Calculated properties

Task: estimate the r²SCAN+rVV10 result for monoclinic KNaZrTe₃ (#4).
Answer: calculated E_g (direct) 1.37 eV